Simulation summary

According to r2SCAN, Pt2Si (space group P-62m) (+1.12% shear strain between [0001] and [1-100]) has an electronic DOS in a window of about ±0.2 eV centered on the Fermi energy of 0.199 states/eV per atom, a strain-induced change in total energy of 0.545 meV atom⁻¹ and a τ of 1.067 GPa. At the r2SCAN level, PtCoO<sub>2</sub> delafossite (+1.12% shear strain between [1-100] and [0001]) shows an electronic DOS in a window of about ±0.2 eV centered on the Fermi energy of 0.118 states/eV per atom, a strain-induced change in total energy of 0.345 meV atom⁻¹ and a τ of 0.964 GPa. At the OFR2 level, ScSi<sub>2</sub> (scandium disilicide) (space group Cmcm) shows an electronic DOS in a window of about ±0.2 eV centered on the Fermi energy of 0.380 states/eV per atom. According to TM, Mg<sub>2</sub>ZrCu (space group P4/mmm) has an electronic DOS in a window of about ±0.2 eV centered on the Fermi energy of 0.750 states/eV per atom and a mean carrier speed at the Fermi energy of 4.702 10⁵ m/s. According to optB88-vdW, PdNi<sub>3</sub>Si<sub>2</sub> (space group P-6m2) has an electronic DOS in a window of about ±0.2 eV centered on the Fermi energy of 0.568 states/eV per atom. According to TM, Fe<sub>4</sub>IrMnSi<sub>2</sub> (space group P-4m2) has an electronic DOS in a window of about ±0.2 eV centered on the Fermi energy of 0.836 states/eV per atom, a DOS spin polarization near E<sub>F</sub> of 13.53 % and a maximum spin magnetic moment on a single atom of 2.525 μ_B. According to LDA, TlInTe (space group C2/m) (on the lattice of TlInSe) has an electronic DOS in a window of about ±0.2 eV centered on the Fermi energy of 0.288 states/eV per atom. According to TM, Cr<sub>2</sub>RhPt (space group Cmmm) (on the lattice of V2RhPt) has an electronic DOS in a window of about ±0.2 eV centered on the Fermi energy of 1.062 states/eV per atom, a mean carrier speed at the Fermi energy of 3.517 10⁵ m/s, a DOS spin polarization near E<sub>F</sub> of 18.45 % and a maximum spin magnetic moment on a single atom of 0.902 μ_B.